Simulation summary

Task: estimate the r²SCAN+D4 result for zircon-type YbVO$_4$.
Answer: magnetic moment 0.17 μB/atom